First-principles data

Compound & Space group & Case & Method & Remark & Defect formation energy [eV] \\
\hline
orthorhombic In7AlAs8 & Pmm2, orthorhombic & neutral Al-on-In antisite defect (Al_{In}) (site 2 of 5), 32-atom simulation cell, with respect to the elemental phases & MACE-MPA-0 (machine-learned potential) & - & -0.31 \\
tetragonal BaSr2Sc2O6 & I4/mmm, tetragonal & neutral interstitial Sr (Sr_{i}), 33-atom simulation cell, with respect to the elemental phases & r2SCAN meta-GGA & - & 4.84 \\
orthorhombic InAlN2 & Pmn21, orthorhombic & neutral vacancy on the In sublattice (V_{In}) (site 1 of 2), 32-atom simulation cell, with respect to the elemental phases & GGA-PBEsol & - & 6.12 \\
monoclinic YNi4Cu8 & C2/m, monoclinic & neutral Ni-on-Cu antisite defect (Ni_{Cu}) (14-fold site), 26-atom simulation cell, with respect to the elemental phases & r²SCAN+rVV10 & - & 0.04 \\
monoclinic La3Co2Sn7 & P2/m, monoclinic & neutral vacancy on the Sn sublattice (V_{Sn}) (site 1 of 4), 24-atom simulation cell, with respect to the elemental phases & GGA-PBEsol & - & 1.51 \\
trigonal SrHfB2C2 & P-3m1, trigonal & neutral vacancy on the C sublattice (V_{C}), 24-atom simulation cell, with respect to the elemental phases & PET-OMAD-S (machine-learned potential) & - & 2.77 \\
tetragonal Ca2IrAgC & P4/mmm, tetragonal & neutral Xe interstitial (Xe_{i}), 30-atom simulation cell, with respect to the elemental phases & r²SCAN+SOC & doubtful: it includes the strain energy of another functional's geometry & 4.65 \\
tetragonal Y2Ni3ZnGa4 & P-4m2, tetragonal & neutral Ni-on-Y antisite defect (Ni_{Y}), 30-atom simulation cell, with respect to the elemental phases & HSE06 hybrid DFT & doubtful: it includes the strain energy of another functional's geometry & 3.89 \\